Simulation summary

We ran HSE06 on cadmium orthoborate (R$\bar{3}$c, #167) and found that its calculated minimum direct band gap is 3.43 eV and its calculated SOC-corrected band gap is 3.30 eV.
We ran r²SCAN on LiTi3O4 (C2/m) (remark: the magnetic order is undecided) and found that its total magnetic moment per atom is 0.0 μB/atom.